Simulation summary

[finite-field PBEsol] α-cristobalite SiO₂(101) surface with 4.9 single silanol groups per nm², those unreacted O-H bonds that were held in place (4 per cell) around the step O-SiMe3* + AlMe2(OiPr) → O-AlMe(OiPr)* + SiMe4 (earlier: SiMe3(NMe2) binds at O-H and loses NMe2 as HNMe2), 1.6 nm² surface cell (remark: not checked against measurements; each bond is taken as a local mode): summed infrared intensity of their stretches (before the step, field normal to the surface) = 21 km/mol
[finite-field PBEsol] amorphous InGaZnO₄ with 6.9 OH/nm², those unreacted O-H bonds that were held in place (5 per cell) around the step O-SiH2(NHtBu)* + H2O → O-SiH2(OH)* + tBuNH2 (earlier: SiH2(NHtBu)2 binds at O-H and loses NHtBu as tBuNH2), 1.2 nm² surface cell (remark: not checked against measurements; one small patch, and a learned potential made the glass; the product may have lower forms; each bond is taken as a local mode): summed infrared intensity of their stretches (after the step, field normal to the surface) = 76 km/mol
[finite-field PBEsol] β-phase Si₃N₄ (0001) surface with areal densities of 6.0 NH₂/nm² and 6.0 NH/nm², those unreacted N-H bonds that were held in place (11 per cell) around the step N-MoF5* + NH3 → N-MoF4(NH2)* + HF (earlier: MoF6 binds at N-H and loses F as HF; one surface proton had also moved), 1.5 nm² surface cell (remark: not checked against measurements; the product may have lower forms; each bond is taken as a local mode): summed infrared intensity of their stretches (after the step, field normal to the surface) = 133 km/mol
[finite-field PBEsol] 4H-SiC(0001):H (1 H per top Si), those unreacted Si-H bonds that were held in place (7 per cell) around the step Si-H* + Hf(NMe2)4 → Si-Hf(NMe2)3* + HNMe2, 1.0 nm² surface cell (remark: not checked against measurements; the product may have lower forms; each bond is taken as a local mode): summed infrared intensity of their stretches (after the step, field normal to the surface) = 62 km/mol